Q: What does PBE+D3(BJ) give for 1T-tantalum diselenide (-1.5% (0001) biaxial strain)?
A: The density of states N(E) averaged over approximately E_F ± 0.2 eV is 0.459 states/eV per atom, the average band velocity magnitude at E_F is 6.124 10⁵ m/s, the total energy per atom referenced to zero strain is 5.450 meV atom⁻¹ and the average in-plane normal stress (+ tensile, − compressive) is -2.628 GPa.

Task: estimate the PBEsol result for trigonal Sc₂InGaO₆ (P-3m1) (-2% (0001) biaxial strain).
Answer: lowest zone-centre optic mode frequency (negative when imaginary) 70.24 cm^-1 and orientationally averaged electronic relative permittivity ε_r,∞ 4.679